First-principles data

Crystal, Space group, System, Theory, Remark, Result
InGa6P3As4, #160, "+3% biaxial strain in the (0001) plane, other dimensions held", PET-OMAD-S+D3(BJ) (machine-learned potential), -, "energy relative to the unstrained cell 20.00 meV/atom; mean in-plane stress, positive in tension 4.643 GPa"
Bi2S2Se, R-3m, -, DD-r²SCANH, -, calculated smallest direct gap 1.371 eV
MnIrCoPb, #216, on the lattice of MnIrCoGe, TPSS, -, density of states within about 0.2 eV of the Fermi level 0.232 states/eV per atom; mean Fermi velocity 7.097 10⁵ m/s; spin polarisation near the Fermi level 90.43 %; largest spin moment on one atom 3.280 μB
SrSnZr2O6, R3, at 8 GPa, GGA-PBEsol, doubtful, hole mass (harmonic mean over directions) 3.936 m_e
NbWMo6, P4/mmm, -, r2SCAN meta-GGA, doubtful: two programs disagree under PBEsol, extinction coefficient at 589 nm 3.610; extinction coefficient at 193 nm 3.286
Pd2Zn3, #164, +1% biaxial strain in the (0001) plane, SevenNet-0 (machine-learned potential), -, "energy relative to the unstrained cell 1.588 meV/atom; mean in-plane stress, positive in tension 1.538 GPa"
Ni5Co2Sn, #139, at 10 GPa, GGA-PBEsol, -, density of states within about 0.2 eV of the Fermi level 0.978 states/eV per atom; spin polarisation near the Fermi level -49.59 %; largest spin moment on one atom 1.641 μB
Sn2BiSbS5, #36, -, r2SCAN meta-GGA, -, calculated smallest direct gap 0.692 eV